Calculated properties

Q: What does HSE give for Mn12F23 (Imm2)?
A: The HSE06 band gap is 1.61 eV.